Computed values

Formula  Case  Theory  Remark  log10 of the forward rate constant (s⁻¹) from the ZPE-corrected barrier at 125 °C  log10 of the forward rate constant (s⁻¹) from the ZPE-corrected barrier at 400 °C
a C dangling bond (backed by three Si) near the interface of SiO2 on the polar faces of 4H-SiC (model 3)  0.8 Å into the 4H-SiC from interface 2, the C face, (000-1), of 4H-SiC against SiO2, total charge +1, reaction: C-H + H in a bond of the channel → bare C + H2  r2SCAN + transition-state theory with a kT/h prefactor  one path at one site in one model; the bonds that change differ from those named; more than one step, with one saddle converged; a lower spin state wasn't relaxed; the same calculation in HSE06 missed its lab check  -12.0  -1.6
oxygen vacancy (V_O) in the vicinity of the Al<sub>2</sub>SiO<sub>5</sub>/GaN(0001) interface  0.8 Å into the amorphous Al2SiO5 from interface 1, the Ga face, (0001), of GaN against Al2SiO5, total charge 0, reaction: the O vacancy + H2 → 2 H on its cations  r2SCAN + transition-state theory with a kT/h prefactor  one path at one site in one model; the reactants have a lower arrangement; not checked against measurements  9.1  10.9
normal Si-Si linkage near the interface of Si-lattice-matched strained Si<sub>0.5</sub>Ge<sub>0.5</sub>(001) with SiO<sub>2</sub>  1.6 Å into the Si0.5Ge0.5 from interface 1, total charge 0, reaction: Si-Si + NH3 → Si-NH2 + H-Si  r2SCAN+rVV10 + transition-state theory with a kT/h prefactor  one path at one site in one model; an end point may not be fully relaxed; the start differs between HSE06 and r2SCAN; not checked against measurements  -15.5  -3.7
a regular Al-O bond near the interface of amorphous Al2O3 on monolayer MoS2  2.1 Å into the amorphous Al2O3 from interface 1, total charge 0, reaction: Al-O + H2 → Al-H + H-O  HSE06+D3(BJ) + transition-state theory with a kT/h prefactor  one path at one site in one model; may include a change elsewhere in the stack; not checked against measurements  -8.1  0.7
Si-O• defect near the SiO<sub>2</sub>/Si(001) interface in interface model 3  5.3 Å into the amorphous SiO2 from interface 1, total charge 0, reaction: O-H + H′2 → O-H′ + HH′  HSE06 + transition-state theory with a kT/h prefactor  one path at one site in one model; this method missed its lab check  -21.9  -7.4
unsaturated bond on Si coordinated by two Si atoms and one O atom close to where the HfO<sub>2</sub>/SiO<sub>2</sub> film meets the Si(001) surface (model 2)  0.5 Å into the Si from interface 1, the upper (001) face of Si against SiO2, total charge -1, reaction: Si-H + H in a bond of the channel → bare Si + H2  HISS + transition-state theory with a kT/h prefactor  one path at one site in one model; the bonds that change differ from those named; an end point may not be fully relaxed; the reactants have a lower arrangement; the same calculation in HSE06 missed its lab check  -3.3  3.6
threefold-coordinated Si atom bonded to two Ge and one O close to the interface between a HfO<sub>2</sub>/SiO<sub>2</sub> bilayer and Si<sub>0.75</sub>Ge<sub>0.25</sub>(001) epitaxially strained to Si  0.4 Å into the Si0.75Ge0.25 from interface 4, the lower (001) face of Si0.75Ge0.25 against SiO2, total charge +1, reaction: Si-H → H in one of that atom's back bonds  HSE06 + transition-state theory with a kT/h prefactor  one path at one site in one model; a carrier stays in the bands, so the reacting atoms have another charge; this method missed its lab check  -11.4  -1.3
regular germanium-germanium bond near the interface of GeO<sub>2</sub> on Ge(001)  1.1 Å into the Ge from interface 1, total charge 0, reaction: Ge-Ge + HCl → Ge-Cl + H-Ge  r2SCAN + transition-state theory with a kT/h prefactor  one path at one site in one model; may include a change elsewhere in the stack; an end point may not be fully relaxed; not checked against measurements  -9.1  0.1